DFT results

| compound | symmetry | system | functional | remark | surface energy [J/m²] |
|---|---|---|---|---|---|
| monoclinic Ti₄HfC₂N₃ | C2/m, no. 12 | (001) slab, 4.8 Å thick | r²SCAN+SOC | doubtful: it includes the strain energy of another functional's geometry | 2.70 |
| tetragonal MnCoCaGe₂ | I-4m2, no. 119 | (100) slab, 7.9 Å thick | LDA | doubtful: it includes the strain energy of another functional's geometry | 1.71 |
| tetragonal CoRh₂Fe | I-4m2, no. 119 | (100) slab, 7.3 Å thick | MACE-MPA-0 (machine-learned potential) | - | 2.28 |
| tetragonal AlAu₂Ti | P4/mmm, no. 123 | (110) slab, 4.3 Å thick | PET-OMat-S (machine-learned potential) | - | 1.05 |
| monoclinic CaRb₂Br₄ | C2/m, no. 12 | (001) slab, 8.1 Å thick | r²SCAN | - | 0.18 |
| zinc-blende lithium chloride | - | (110) slab, 3.8 Å thick | LDA | - | 0.31 |
| Rb2Au2SeTe | Amm2 | (010) surface, 10.5 Å film | r²SCAN | doubtful: the cells may differ in a second way, such as a distortion that only some of them made, so their differences needn't come from the stated change | 0.16 |
| hexagonal Nb₄GeC₂Sb | P-6m2, no. 187 | (11-20) slab, 8.2 Å thick | r²SCAN | - | 2.12 |
| monoclinic Cu₂AgAu₂Pd₂ | C2/m, no. 12 | (001) slab, 11.8 Å thick | optB88-vdW | doubtful: it includes the strain energy of another functional's geometry | 1.46 |
| monoclinic Sn₂AuPdLa | P2₁/m, no. 11 | (010) slab, 4.6 Å thick | HISS+SOC | doubtful: it includes the strain energy of another functional's geometry | 0.98 |
| tetragonal Cu₂Hf | I4/mmm, no. 139 | (110) slab, 9.2 Å thick | LDA | doubtful: it includes the strain energy of another functional's geometry | 1.85 |
| monoclinic AlIn₂F₆ | C2/m, no. 12 | (010) slab, 14.5 Å thick | HSE | doubtful: it includes the strain energy of another functional's geometry | 0.17 |